Calculated properties

Formula	Symmetry	System	Method	Remark	Result
Ba3SrNb2O9	P-3m1	Zr substituting for Nb, 1 in 4	DFT (r2SCAN)	-	net spin moment of the cell 1 μB; largest spin moment on one atom 0.294 μB
C2N2NiS2	C2/m	Pt substitutional on Ni (Pt_Ni), substituted fraction x = 1/4	r²SCAN+rVV10	-	net spin moment of the cell 6 μB; largest spin moment on one atom 1.488 μB
LaRbS2	R-3m	neutral vacant Rb site (Va_Rb), 28-atom host supercell	DFT-PBEsol	doubtful	net spin moment of the cell 0.483 μB; largest spin moment on one atom 0.028 μB
Ca3CoO6Sc	R-3c	Zn substitutional on Co (Zn_Co), substituted fraction x = 1/4	PBEsol+U	doubtful: the run may have ended in a false, metastable or unconverged electronic or spin state	net spin moment of the cell 7.001 μB; largest spin moment on one atom 2.774 μB
Li4CuNBr2	Immm	S substituting for Br, 1 in 10	HLE16	-	net spin moment of the cell 1.001 μB; largest spin moment on one atom 0.163 μB
MnCo3Se4	P-43m	Cu substituting for Mn, 1 in 4	DFT (LDA)	doubtful	net spin moment of the cell 0.000 μB; largest spin moment on one atom 0.000 μB
In5As3S3	Pm	Cd substituting for In (next to 4 As), 1 in 15	DFT-PBEsol	doubtful	net spin moment of the cell 0.325 μB; largest spin moment on one atom 0.064 μB
ordered Hg0.25Zn0.75O	Pmn21	Au substitutional on Hg (Au_Hg), substituted fraction x = 1/4	DFT (r2SCAN)	-	net spin moment of the cell 1 μB; largest spin moment on one atom 0.286 μB
Fe2NiPd9	P4/mmm	neutral vacant Ni site (Va_Ni), 48-atom host supercell	DFT-PBEsol	doubtful	net spin moment of the cell 39.01 μB
AcHO	R-3m	neutral vacant Ac site (Va_Ac), 24-atom host supercell	DFT (r2SCAN)	-	net spin moment of the cell 3 μB; largest spin moment on one atom 0.422 μB
Mo3Te8V	P-6m2	neutral vanadium on the Te site (site 1 of 4), 36-atom host supercell	SOGGA	doubtful: the moment doesn't fit the electron count, so bands are partly filled on this k-mesh	net spin moment of the cell 3.623 μB; largest spin moment on one atom 0.920 μB
F5Li2Mn	P-1	O substitutional on F (O_F) (next to 2 Li and 2 Mn), substituted fraction x = 1/20	r²SCAN+rVV10	-	net spin moment of the cell 1 μB; largest spin moment on one atom 3.420 μB